Computed values

reaction Rh(acac)(cod)* → Rh(cyclo[CH2CH2CHCHCH2CHCHCH])(acac)* + H* on Rh(111) precovered with 4.5 C2H5 per nm², 1.57 nm² cell, acac: acetylacetonate, cod: 1,5-cyclooctadiene
functional: harmonic transition-state theory on rev-vdW-DF2
remark: this method missed its lab check on clean surfaces' barriers; any barrier to entering the layer is left out; may be too fast, as any rise to the separated fragments isn't counted
log10 of the reaction probability per collision from the gas (300 °C, if the layer doesn't block it): -5.2

surface reaction MoO2F2_ads → MoO2F_ads + F_ads on Mo(110) with 10.7 × 10¹⁴ cm⁻² of preadsorbed CO, supercell area of 1.12 nm²
functional: harmonic transition-state theory on RPBE//rev-vdW-DF2
remark: the barrier may be too high, as the path starts above the reactants' lowest state; the layer rearranges into a higher form than its reference, and a lower one may exist; any barrier to entering the layer is left out; may be too fast, as any rise to the separated fragments isn't counted
log10 of the reaction probability per collision from the gas (300 °C, if the layer doesn't block it): -22.7

reaction Ru(chd)(CO)3* → Ru(chd)(CO)2* + CO* on Ru(10-15) precovered with 1.2 chd per nm², 1.69 nm² cell, chd: 1,3-cyclohexadiene
functional: harmonic transition-state theory on rev-vdW-DF2
remark: this method missed its lab check on clean surfaces' barriers; may be too fast, as any rise to the separated fragments isn't counted
log10 of the reaction probability per collision from the gas (300 °C, if the layer doesn't block it): 0.0

the reaction HI* → H* + I* on Ir(111) precovered with 7.8 Cl per nm², 1.03 nm² cell
functional: harmonic transition-state theory on rev-vdW-DF2
remark: this method missed its lab check on clean surfaces' barriers; the search may have missed a lower arrangement of the layer; any barrier to entering the layer is left out
log10 of the reaction probability per collision from the gas (300 °C, if the layer doesn't block it): -1.4

reaction Ni(tmeda)Cl2* → Ni(CH3N(CH2)CH2CH2N(CH3)CH3)Cl2* + H* on Al/Ni-terminated NiAl(110) precovered with 5.5 C2H5 per nm², 1.64 nm² cell, tmeda: tetramethylethylenediamine
functional: harmonic transition-state theory on RPBE//rev-vdW-DF2
remark: the layer has a lower arrangement that the search missed; the search may have missed a lower arrangement of the layer; the barrier may be too low, as DFT didn't follow the whole path; may be too fast, as any rise to the separated fragments isn't counted; may be bound too weakly, as this method favours another spin
log10 of the reaction probability per collision from the gas (300 °C, if the layer doesn't block it): -32.6